CaLu2O4 (calcium lutetium oxide) in Pnma | Boltzmann equation in r2SCAN | share of the lattice thermal conductivity that is tunnelling between modes at 300 K by the Boltzmann equation in r2SCAN 15.12 % | ratio of the best direction's lattice thermal conductivity to the worst's at 300 K by the Boltzmann equation in r2SCAN 2.54 | lattice thermal conductivity in its worst direction at 300 K by the Boltzmann equation in r2SCAN 2.00 W/(m K) | mean width of the phonons, as a share of their frequency, at 300 K by the Boltzmann equation in r2SCAN 3.88 % | mean lattice thermal conductivity in r2SCAN at 300 K 3 W/(m K)
InGa2N3 (indium gallium nitride) in Cmc21 | Boltzmann equation in r2SCAN+rVV10 | share of the lattice thermal conductivity that is tunnelling between modes at 300 K by the Boltzmann equation in r2SCAN 0.18 % | ratio of the best direction's lattice thermal conductivity to the worst's at 300 K by the Boltzmann equation in r2SCAN 1.10 | lattice thermal conductivity in its worst direction at 300 K by the Boltzmann equation in r2SCAN 64.16 W/(m K) | mean width of the phonons, as a share of their frequency, at 300 K by the Boltzmann equation in r2SCAN 0.25 % | mean lattice thermal conductivity in r2SCAN with dispersion forces at 300 K 67.9 W/(m K)
CeHf7O16 (cerium hafnium oxide) in P1 | Boltzmann equation in r2SCAN | share of the lattice thermal conductivity that is tunnelling between modes at 300 K by the Boltzmann equation in r2SCAN 10.89 % | ratio of the best direction's lattice thermal conductivity to the worst's at 300 K by the Boltzmann equation in r2SCAN 1.20 | lattice thermal conductivity in its worst direction at 300 K by the Boltzmann equation in r2SCAN 5.37 W/(m K) | mean width of the phonons, as a share of their frequency, in r2SCAN at 300 K 2.1 % | mean lattice thermal conductivity at 300 K by the Boltzmann equation in r2SCAN 5.90 W/(m K)
CsBaSb (cesium barium antimonide) in P-62m | Boltzmann equation in r2SCAN | share of the lattice thermal conductivity that is tunnelling between modes at 300 K by the Boltzmann equation in r2SCAN 15.00 % | ratio of the best direction's lattice thermal conductivity to the worst's at 300 K by the Boltzmann equation in r2SCAN 1.09 | lattice thermal conductivity in its worst direction at 300 K by the Boltzmann equation in r2SCAN 0.61 W/(m K) | mean width of the phonons, as a share of their frequency, at 300 K by the Boltzmann equation in r2SCAN 3.30 % | mean lattice thermal conductivity in r2SCAN at 300 K 0.65 W/(m K)
Tl2PdAs4Se6S2 in P-1 | Boltzmann equation in r2SCAN+rVV10 | share of the lattice thermal conductivity that is tunnelling between modes at 300 K by the Boltzmann equation in r2SCAN 35.35 % | ratio of the best direction's lattice thermal conductivity to the worst's at 300 K by the Boltzmann equation in r2SCAN 2.11 | lattice thermal conductivity in its worst direction at 300 K by the Boltzmann equation in r2SCAN 0.21 W/(m K) | mean width of the phonons, as a share of their frequency, at 300 K by the Boltzmann equation in r2SCAN 5.21 % | mean lattice thermal conductivity in r2SCAN with dispersion forces at 300 K 0.33 W/(m K)
Mg2HgCdSe4 in I-42m | Boltzmann equation in r2SCAN+rVV10 | share of the lattice thermal conductivity that is tunnelling between modes at 300 K by the Boltzmann equation in r2SCAN 5.80 % | ratio of the best direction's lattice thermal conductivity to the worst's at 300 K by the Boltzmann equation in r2SCAN 1.72 | lattice thermal conductivity in its worst direction at 300 K by the Boltzmann equation in r2SCAN 1.28 W/(m K) | mean width of the phonons, as a share of their frequency, at 300 K by the Boltzmann equation in r2SCAN 2.54 % | mean lattice thermal conductivity at 300 K by the Boltzmann equation in r2SCAN 1.90 W/(m K)
CsBaP (cesium barium phosphide) in Pbcn | Boltzmann equation in r2SCAN+rVV10 | share of the lattice thermal conductivity that is tunnelling between modes at 300 K by the Boltzmann equation in r2SCAN 23.42 % | ratio of the best direction's lattice thermal conductivity to the worst's at 300 K by the Boltzmann equation in r2SCAN 1.21 | lattice thermal conductivity in its worst direction at 300 K by the Boltzmann equation in r2SCAN 0.58 W/(m K) | mean width of the phonons, as a share of their frequency, at 300 K by the Boltzmann equation in r2SCAN 2.70 % | mean lattice thermal conductivity in r2SCAN with dispersion forces at 300 K 0.66 W/(m K)
SnGeTe2 in Cc | Boltzmann equation in r2SCAN | share of the lattice thermal conductivity that is tunnelling between modes at 300 K by the Boltzmann equation in r2SCAN 9.18 % | ratio of the best direction's lattice thermal conductivity to the worst's at 300 K by the Boltzmann equation in r2SCAN 1.53 | lattice thermal conductivity in its worst direction at 300 K by the Boltzmann equation in r2SCAN 1.09 W/(m K) | mean width of the phonons, as a share of their frequency, at 300 K by the Boltzmann equation in r2SCAN 2.58 % | mean lattice thermal conductivity at 300 K by the Boltzmann equation in r2SCAN 1.46 W/(m K)